Computed values

r²SCAN run on Y3RuTe2 in P-3m1 finished: volume = 27.8 Å3/atom
r²SCAN run on monoclinic Cs2O7S2 in Cm, #8 finished: volume = 22.2 Å3/atom
r²SCAN run on cubic LiRu2Ta in Fm-3m, #225 finished: volume = 14.0 Å3/atom
r²SCAN+rVV10 run on trigonal LaLiS2 in P3m1, #156 finished: volume = 25.2 Å3/atom